crystal & space group & case & theory & remark & total lanthanum spin population [electrons] & total oxygen spin population [electrons] & total zinc spin population [electrons] \\
\hline
hexagonal La2O3 & P-3m1 & Zn on La's site, charge +2, spin 3/2, about C3v symmetry & DD-PBE0 on HSE06 geometries & a lower, rearranged state exists; the ground state is unsure & -0.02 & 3.03 & -0.01 \\